Calculated properties

* scheelite VHoO4, (001) surface plane, 11.1-Å-thick slab: HSE12s conduction band minimum below the vacuum level 4.1 eV
* Co4SnSb12 (Im-3), Rh substituting for Co, 1 in 8: r²SCAN N(E) within ~0.4 eV of E_F 0.318 states/eV per atom